First-principles data

When interstitial S in PtS (P42/mmc) (in the growth that favours it most) is calculated with r2SCAN with HSE06 band edges, the ΔHf (EF = E_VBM + Eg/2) is 3.62 eV.
When a (001) slab of C₇H₃AgN₂O₆ (P2₁/c) (O termination above Ag, from the bulk band edges) is calculated with DFT-HSE06, the IP is 6.97 eV.